Calculated properties

1. hydroxylated (-111) surface of monoclinic ZrO2 with 4.5 bridging OH groups per nm², Ta atom (in C10H31N5Ta; bonded to 5 N, and to O of the surface) of reacted Ta(NMe2)5 (turned into C10H31N5Ta (with H from the slab, on O)), adsorbed at an areal density of 0.75/nm²: HSE06 ΔSCF on r²SCAN+rVV10 geometries (remark: its lab check passed, but had no case like this; its calibration, in a metal, may not carry over; other products may be lower; less sure for a transition metal in a compound) Ta 4f7/2 binding energy (referenced to the vacuum level of the adsorbate-free surface, calibrated to one measured line) 29.50 eV
2. bare cubic TaN(100), distorted, surface Ta atom (bonded to 5 N, and to C of the adsorbate; 2.6 Å below the adsorbate-free surface's top heavy atom) beside reacted CF (split into C (on N and Ta) and F (on Ta)), coverage 0.65 per nm²: PBEsol ΔSCF on r²SCAN+rVV10 geometries (remark: its lab check passed, but had no case like this; the thin slab distorts; the surface is metastable, as it has a lower form; the slab is probably too thin, so it may be 0.4 eV off; its calibration, in a metal, may not carry over; other products may be lower) BE(Ta 4f7/2) relative to the Fermi edge with single-line experimental calibration 23.26 eV
3. adsorbate-free Ta (110) facet, surface Ta atom (bonded to 10 Ta, and to Cl of the adsorbate; level with the adsorbate-free surface's top heavy atom; one of 5 alike) beside the adsorbed product of the step SiH2Cl* → SiH2* + Cl* (earlier: SiH2Cl2 dissociates at its bond to Cl), adsorbed at an areal density of 0.81/nm²: PBEsol ΔSCF on r²SCAN+rVV10 geometries (remark: its lab check passed, but had no case like this; the product may have lower forms) BE(Ta 4f7/2) relative to the Fermi edge with single-line experimental calibration 22.07 eV, Ta 4f7/2 core-level shift with respect to the substrate line 0.50 eV